Relaxed structures from a DFT study of the aqueous cleavage of the W-O bond of WO2(OH)-OWO2OH (a cluster model of WO3) by HF; no further explicit waters

They can include metastable forms and fragments. Learned potentials proposed many of the starting structures.

The reactants' complex (1 F, 3 H, 7 O and 2 W atoms, singlet), relaxed in B3LYP-D4 in a continuum of water:
13
pbc="F F F"
O 1.434 -0.457 -2.536
W 1.579 0.598 -1.178
O 3.199 1.189 -1.125
O 0.445 2.07 -1.394
O 1.168 -0.38 0.405
W -0.345 -1.142 1.226
O -0.264 -2.85 1.063
O -0.488 -0.662 3.026
O -1.775 -0.592 0.39
F -2.154 1.152 -1.372
H -0.509 1.881 -1.566
H -2.038 0.47 -0.682
H -0.251 -1.278 3.744

The products' complex (1 F, 3 H, 7 O and 2 W atoms, singlet), relaxed in B3LYP-D4 in a continuum of water:
13
pbc="F F F"
O -0.437 -3.486 0.778
W -0.707 -1.8 0.55
O -0.43 -1.402 -1.13
O -2.476 -1.327 0.966
O 0.515 -0.889 1.625
W 1.187 2.122 -0.811
O 0.601 3.728 -1.004
O 0.946 1.674 0.845
O 0.168 1.035 -1.899
F 3.026 2.084 -1.209
H -3.045 -1.889 1.521
H -0.08 0.094 -1.63
H 0.733 0.055 1.397

An intermediate (1 F, 3 H, 7 O and 2 W atoms, singlet), relaxed in B3LYP-D4 in a continuum of water:
13
pbc="F F F"
O -1.62 1.597 0.173
W -1.01 0.58 1.446
O -2.302 -0.413 2.017
O -0.319 1.673 2.809
O 0.29 -0.482 0.643
W 1.12 -1.224 -0.948
O 0.109 0.515 -1.789
O 2.746 -1.255 -0.386
O 0.527 -2.834 -0.824
F 1.497 -1.243 -2.831
H -0.429 1.452 3.751
H -0.576 1.039 -1.311
H -0.032 0.596 -2.748
